DFT (PBE) predicts that Ga on the Si site (Ga_Si) in Mg2SiO4 (magnesium orthosilicate) [I4_1/amd] (1 out of 4) has a net magnetic moment of the simulation cell (spin only) of 1 Bohr magnetons and a maximum local spin moment of 0.166 Bohr magnetons.
DFT (PBE) gives a (1 1 0) slab of Ti (titanium) [Fm-3m] (12.9 Å thick) a calculated band-gap energy of 0.0 eV. Measurements on bulk Ti (P63/mmc) find a band gap of 0 eV (a metal, no gap).
PBE+D3(BJ) predicts that a sheet of WSSe [P-3m1] (3 layers) (remark: doubtful) has an electron affinity of 4.3 eV.
DFT (PBEsol) predicts that Y2Sc3N5 [Immm] has a formation energy from the elements of -2.0 eV atom⁻¹.
MACE-MPA-0 (machine-learned potential) predicts that Hf substituting for Ti in Ti4NbRu5 [P4/m] (1 in 12) has a ΔE_sub of 0.1 eV.
MACE-MPA-0 (machine-learned potential) gives the α-cristobalite silica(1 0 0) surface [P4_32_12] (10.2 Å thick) a specific surface energy of 1.8 J/m². As measured, SiO2 (phase not stated) has a mean surface energy of 0.2577 J/m² (powder, filler surface in air, sum of dispersion and polar components, gravimetric wetting measurement).
SevenNet-l3i5 (machine-learned potential) gives luzonite-type InGa3N4 a transverse sound velocity v_t of the polycrystalline aggregate of 3.523 km/s and an elastic Debye temperature θ_D of 500.9 K.
DFT (PBE) gives a (11-20) film of AlBAs2 (about 9 Å thick ({110} on the underlying cubic axes)) an ionisation energy of 4.9 eV.
DFT (PBEsol) predicts that a (0 1 0) slab of Cd2SnO4 (cadmium stannate) [Pbam] (14.9 Å thick) has an ionisation energy of 5.9 eV.
DFT (PBEsol) predicts that Si on the Sb site (Si_Sb) in Ga3PAsSb [P3m1] (1 out of 4) has a ΔE_sub of 0.2 eV.
r²SCAN+rVV10 predicts that a neutral vacant Si site (Va_Si) in β-silicon nitride (periodic cell with 42 atoms) has a calculated largest eigenvalue gap in the neighborhood of the Fermi level of 3.805 eV and a calculated electronic gap between occupied and empty levels of 0.000 eV. When undoped Si3N4 (amorphous) is measured, the band gap is 5.0 eV (298 K).
MACE-MPA-0 (machine-learned potential) gives NbWO4 [P21/c] a mean atomic volume of 11 Å³/atom.
DFT-LDA predicts that Li3PSeS3 [Cm] has a mean high-frequency relative permittivity of 4.793 and a directionally averaged long-wavelength refractive index of 2.189.
DFT (PBE) gives a (1 0 0) slab of MoP2 (molybdenum diphosphide) [C2/m] (7.4 Å thick) a mean nearest-neighbour distance of 2.420 angstrom, a separation of the film's two opposite outermost atomic planes of 5.630 angstrom and a separation of the closest pair of atoms of 2.283 angstrom.
GFN1-xTB (tight binding) gives Ge3C [P-4m2] a transverse sound velocity v_t of the polycrystalline aggregate of 2.986 km/s and an elastic Debye temperature θ_D of 376.5 K.
DFT (PBE) gives NiCuAl [I4mm] a calculated band-gap energy of 0.0 eV.